HfNi2Si2 (I4/mmm), at 20 GPa / r²SCAN / ΔV/V_0 -8.400 %
InAg2Zr (F-43m) / SCAN / DOS within ~0.2 eV of E_F 0.450 states/eV per atom / Fermi velocity averaged over the Fermi surface 4.945 10⁵ m/s
ordered Sc0.5Ga0.5N (P4/nmm) / LDA / formation energy per atom -1.31 eV atom⁻¹
LiNaSe (F-43m) / r²SCAN / cell volume per atom 22.2 Å^3/atom
Sn2Ge2S3Se (Cm), under biaxial strain of +2% in the (001) plane / r²SCAN (remark: doubtful: it relaxed to a cell whose proportions differ from the given one's by over 8%; without LO-TO splitting) / highest optical phonon frequency at Γ 260 cm^-1
GaCu5 (Cmmm) / r²SCAN (remark: without LO-TO splitting) / highest optical phonon frequency at Γ 237 cm^-1
ZnCa4O5 (I4), strained +3.6% in shear between [001] and [110] / r²SCAN / softest optical mode frequency at q = 0 (negative if unstable) 100.9 cm^-1
GaRu4Sr2GeAs2 (Amm2) / r²SCAN / average nearest-neighbor distance around Ga (CN = 4) 2.468 Å
Al4Ta2Ti (I4/mmm) / EAM (force field) / K_0 108 GPa
K2Sr2AsPO8 (Amm2) / MACE-MPA-0 (machine-learned potential) / cell volume per atom 16.4 Å^3/atom
In2RbCsI6 (Cm) / PBEsol / Hill-averaged shear modulus G_H 1.77 GPa / Young's modulus (Voigt–Reuss–Hill average) 4.54 GPa / Hill-averaged Poisson ratio 0.285 / polycrystalline longitudinal sound velocity 1.229 km s⁻¹ / polycrystalline shear wave velocity 0.674 km s⁻¹
In2PdIrMg4 (P-6m2), at the lattice parameters of Mg4IrNiIn2 / r2SCAN+rVV10 / DOS within ~0.2 eV of E_F 0.470 states/eV per atom
Rb4OBrI (I4mm) / optB88-vdW / calculated VBM–CBM gap 0.54 eV
Zn4Ag2Rh (I4/mmm) / PBEsol+DMFT / highest long-lived on-site d-electron moment in the paramagnetic (PM) phase 0.049 μB / largest instantaneous d-electron local moment 1.046 μB / quasiparticle mass renormalization 1.035
ZnZrSc2 (P4/mmm) / PBEsol (remark: without LO-TO splitting) / highest optical phonon frequency at Γ 208 cm^-1
Mo2VNb5 (C2) / mBEEF / DOS within ~0.2 eV of E_F 0.975 states/eV per atom
ordered Cs1.5Na1.5P (R-3m) / PET-OMat-S (machine-learned potential) / cell volume per atom 39.5 Å^3/atom
SnV3N (Pm-3m) / r²SCAN / softest optical mode frequency at q = 0 (negative if unstable) 171.3 cm^-1
Sn4AgAu (P2/m) / PBEsol / softest optical mode frequency at q = 0 (negative if unstable) 31.28 cm^-1
CuAgHf2 (P4mm) / HSE06 / calculated VBM–CBM gap 0.00 eV
AlCuSe2 (P3m1) / r2SCAN+SOC / calculated VBM–CBM gap 0.00 eV; vs expt.: AlCuSe2 (chalcopyrite, I-42d): band gap 2.67 eV
InTe-II, under uniaxial strain of -2% in the [111] direction / MS2 / DOS within ~0.2 eV of E_F 0.450 states/eV per atom / Fermi velocity averaged over the Fermi surface 10.23 10⁵ m/s / E_strained − E_unstrained 1.358 meV atom⁻¹ / tension-positive uniaxial stress -0.649 GPa
Ga3InTe2Se2 (R3m), under biaxial strain of -0.5% in the (0001) plane / rVV10 / cell volume per atom 29.5 Å^3/atom
Sr4N2HI (R-3m) / PBEsol / C33 69.66 GPa / C44 25.72 GPa / Hill-averaged Poisson ratio 0.230 / polycrystalline longitudinal sound velocity 4.261 km s⁻¹ / polycrystalline shear wave velocity 2.524 km s⁻¹ / Debye temperature from elastic constants 294.5 K
L12 FePt3 (Pm-3m), -1.5% uniaxial strain along [110] / MEAM (force field) (remark: not the ground state) / softest optical mode frequency at q = 0 (negative if unstable) 121.4 cm^-1
PdNbSi (P-62m) / PBEsol / K_0 212 GPa
Ga2InScN4 (P2/m), under uniaxial strain of +3% in the [001] direction / PET-MAD-S 1.6+D3(BJ) (machine-learned potential) / E_strained − E_unstrained 8.756 meV atom⁻¹ / tension-positive uniaxial stress 8.495 GPa
A15 V3Pt (Pm-3n), +2.4% biaxial strain in the (001) plane / PBEsol (remark: without LO-TO splitting) / highest optical phonon frequency at Γ 282 cm^-1
ZnMg5Te3Se3 (R3) / r²SCAN / ε(0) 7.6
ScCsTe2 (R-3m) / r²SCAN / cell volume per atom 36.4 Å^3/atom
Cd5ZnMgTe7 (Cm) / OFR2 / calculated VBM–CBM gap 1.21 eV
Cd3Se2Te (P3m1), +3% biaxial strain in the (0001) plane, other dimensions held / bond-order (force field) (remark: without LO-TO splitting) / highest optical phonon frequency at Γ 203 cm^-1